DFT results

compound; symmetry; functional; result
orthorhombic NaTa3O8(011) slab; Ibam; the study of adsorption in HSE06+D4 (starting from r2SCAN's structures); adsorption energy of OH by HSE06+D4 1.54 eV
orthorhombic ZrTi2S(130) slab; Cmcm; the study of adsorption in HSE06+D4 (starting from r2SCAN's structures); "adsorption energy of OH by HSE06+D4 -2.61 eV; adsorption energy of Cl by HSE06+D4 -3.07 eV; adsorption energy of Cl less that of OH by HSE06+D4 -0.45 eV"